rhombohedral Bi1 Ca2 O6 Sb1 (space group R3), hafnium atom occupying a bismuth lattice site (Hf_Bi), site fraction 1/4 by r2SCAN -> unit-cell parameter a 5.723 Å, lattice parameter c 14.77 Å, average distance from the dopant site to its 6 nearest neighbors 2.135 Å, relative change in volume per atom -1.770 %
monoclinic Ag2 Ga2 S3 Te1 (space group C2), lead atom occupying a gallium lattice site (Pb_Ga), site fraction 1/8 by r2SCAN -> unit-cell parameter a 12.45 Å, b lattice parameter 5.832 Å, lattice parameter c 6.026 Å, average distance from the dopant site to its 4 nearest neighbors 2.759 Å, relative change in volume per atom 2.976 %
cubic Pt4 Sr3 Zn4 (space group I-43m), barium atom occupying a strontium lattice site (Ba_Sr), with 8.33% barium by r2SCAN -> unit-cell parameter a 7.813 Å, average distance from the dopant site to its 8 nearest neighbors 3.297 Å, relative change in volume per atom 0.606 %
Hf3 Se8 Te2 Ti2, chlorine atom occupying a selenium lattice site (Cl_Se) (site 1 of 8) in a sheet, site fraction 1/16 by r2SCAN -> unit-cell parameter a 3.740 Å, b lattice parameter 16.25 Å, thickness d from the bottommost to the topmost atom 3.442 Å, average distance from the dopant site to its 3 nearest neighbors 2.613 Å, per-atom area change ΔA/A_0 -0.047 %